Simulation summary

[DFT-PBEsol] LaPdMnGe2 (space group I-4m2), +2% biaxial strain in the (110) plane: V/N = 19 Å^3/atom
[DFT (LDA)] TiPt (space group P21/m): near-Fermi-level density of states (DOS, window half-width ≈ 0.2 eV) = 0.887 states/eV per atom, mean Fermi velocity ⟨vF⟩ = 3.484 10⁵ m/s